transition-state theory on HSE06-D3(BJ)//r2SCAN+rVV10 gives HfCl4 adsorbed on a full inhibitor layer of acetic acid (bound by AcOH + OH* → C2H3O2* + H2O; 0.7 per nm²) on model SiOCH: methylated a-SiO$_2$, 2.8 Si-CH$_3$ nm⁻², 1.4 OH nm⁻² (1.45 nm² cell) (remark: not checked against measurements; one patch of a glass that a learned potential made; the slab may have a lower form; with estimated vibrations) an activation energy of non-dissociative desorption at 250 °C (Arrhenius) of 1.14 eV, a decadic logarithm of the molecular desorption rate constant in s⁻¹ at 150 °C of 3.5, a decadic logarithm of the molecular desorption rate constant in s⁻¹ at 250 °C of 6.1 and a decadic logarithm of the molecular desorption rate constant in s⁻¹ at 350 °C of 7.8.